First-principles data

Formula, System, Functional, Remark, Result
the reaction SiH2CH3* → CH3* + SiH2* on Ru(0001), -, harmonic transition-state theory on optB88-vdW//rev-vdW-DF2, "the same calculation in rev-vdW-DF2 missed its lab check on barriers; the barrier may be far too high, as the path may not begin at the reactant's lowest pose", log10 of the reverse reaction rate per site in s⁻¹ at unit coverages and 300 °C 7.1
the reaction O2* → 2 O* on Si-terminated hexagonal MoSi2(10-11), -, harmonic transition-state theory on RPBE//rev-vdW-DF2, a lower minimum than the products' lies just after the saddle; it probably has a faster way to split, log10 of the reverse reaction rate per site in s⁻¹ at unit coverages and 300 °C -20.5
SiHBr* → SiH* + Br* on the Si-terminated tetragonal WSi2(112) surface, -, harmonic transition-state theory on optB88-vdW//rev-vdW-DF2, the same calculation in rev-vdW-DF2 missed its lab check on barriers, log10 of the reverse reaction rate per site in s⁻¹ at unit coverages and 300 °C 8.1
reaction RhCp(CO)2* → Rh(cyclo[CCHCHCHCH])(CO)2* + H* on Rh(111), -, harmonic transition-state theory on optB88-vdW//rev-vdW-DF2, the same calculation in rev-vdW-DF2 missed its lab check on barriers; a ligand is bound by another atom than usual; it probably has a faster way to split, log10 of the reverse reaction rate per site in s⁻¹ at unit coverages and 300 °C 1.6
"SiBr2I* → SiBr2* + I* on C49 TiSi2(021) (Si-terminated, a < c < b setting)", -, harmonic transition-state theory on r²SCAN+rVV10//rev-vdW-DF2, "the same calculation in rev-vdW-DF2 missed its lab check on barriers; a lower path, on which other bonds change too, may exist; the barrier may be far too high, as the path may not begin at the reactant's lowest pose", log10 of the reverse reaction rate per site in s⁻¹ at unit coverages and 300 °C 2.5
dissociation of adsorbed AlClI into adsorbed AlI and Cl on the Al/Co-terminated CoAl(110) surface, -, harmonic transition-state theory on optB88-vdW//rev-vdW-DF2, "the same calculation in rev-vdW-DF2 missed its lab check on barriers; the barrier may be far too high, as the path may not begin at the reactant's lowest pose", log10 of the reverse reaction rate per site in s⁻¹ at unit coverages and 300 °C 8.7
conversion of Al(CH3CH(CH2)CH3)2 and TaI5 into Al(CH3CH(CH2)CH3)2I and TaI4 (all adsorbed) on the aluminum-terminated (110) face of Al3Ta, -, harmonic transition-state theory on rev-vdW-DF2, "this method missed its lab check on barriers; close to its periodic image, so may depend on the cell's size", log10 of the reverse reaction rate per site in s⁻¹ at unit coverages and 300 °C 1.3
decomposition of adsorbed AlH(CH3)F to adsorbed AlHF and adsorbed CH3 on Al/Rh-terminated RhAl(110), -, harmonic transition-state theory on rev-vdW-DF2, this method missed its lab check on barriers; a bond is so stretched that an adsorbate may be little more than its pieces, log10 of the reverse reaction rate per site in s⁻¹ at unit coverages and 300 °C 8.8
MoO(CH2CHCHCH2)(ads) → MoO(ads) + CH2CHCHCH2(ads) on Mo(110), -, harmonic transition-state theory on RPBE//rev-vdW-DF2, -, log10 of the reverse reaction rate per site in s⁻¹ at unit coverages and 300 °C 8.7
the reaction Al(CH3)3Cl* → Al(CH3)3* + Cl* on Al/Ir-terminated IrAl(110), -, harmonic transition-state theory on rev-vdW-DF2, this method missed its lab check on barriers; a bond is so stretched that an adsorbate may be little more than its pieces; further bonds break past the saddle, log10 of the reverse reaction rate per site in s⁻¹ at unit coverages and 300 °C 5.5
the reaction Ni(PF3)4* → Ni(PF3)3* + PF3* on Ni/Si-terminated NiSi(111) precovered with 13.0 Si per nm², 1.54 nm² cell, harmonic transition-state theory on RPBE//rev-vdW-DF2, the surface itself rearranges; the search may have missed a lower arrangement of the layer, log10 of the reverse reaction rate per site in s⁻¹ at unit coverages and 300 °C 5.3; log10 of the reaction probability per gas-surface collision at 300 °C -17.1
the reaction SiH3SiH2SiH2* → SiH3SiH2* + SiH2* on Si-terminated CoSi2(111), -, harmonic transition-state theory on r²SCAN+rVV10//rev-vdW-DF2, the same calculation in rev-vdW-DF2 missed its lab check on barriers; a bond is so stretched that an adsorbate may be little more than its pieces, log10 of the reverse reaction rate per site in s⁻¹ at unit coverages and 300 °C -2.1
the reaction cyclo[CH(CH3)CH2CH2CH2CH2]* → cyclo[C(CH3)CH2CH2CH2CH2]* + H* on Al/Sc-terminated Al3Sc(111), -, harmonic transition-state theory on RPBE//rev-vdW-DF2, -, log10 of the reverse reaction rate per site in s⁻¹ at unit coverages and 300 °C 7.4; log10 of the reaction probability per gas-surface collision at 300 °C -18.6
the reaction C2H2* → CHC* + H* on Al/Ni-terminated NiAl(110) precovered with 12.8 Al per nm², 0.94 nm² cell, harmonic transition-state theory on optB88-vdW//rev-vdW-DF2, "the same calculation in rev-vdW-DF2 missed its lab check on clean surfaces' barriers; an adsorbed state may be short-lived; the barrier may be too high, as the path starts above the reactants' lowest state", log10 of the reverse reaction rate per site in s⁻¹ at unit coverages and 300 °C 7.1
breakdown of CCH2CH2CCCHCHC* into CCH2CH2C* and CCHCHC* on an Ir(111) surface carrying a preadsorbed O layer of 5.8 atoms per nm², cell cross-section 1.03 nm^2, harmonic transition-state theory on optB88-vdW//rev-vdW-DF2, "the same calculation in rev-vdW-DF2 missed its lab check on clean surfaces' barriers; the barrier may be too high, as the path starts above the reactants' lowest state; the layer rearranges into a higher form than its reference, and a lower one may exist", log10 of the reverse reaction rate per site in s⁻¹ at unit coverages and 300 °C 0.1
elementary step SiI2* → SiI* + I* on the Si-terminated (011) surface of IrSi (axes b < a < c), -, harmonic transition-state theory on r²SCAN+rVV10//rev-vdW-DF2, the same calculation in rev-vdW-DF2 missed its lab check on barriers; an adsorbate has partly split, log10 of the reverse reaction rate per site in s⁻¹ at unit coverages and 300 °C 10.4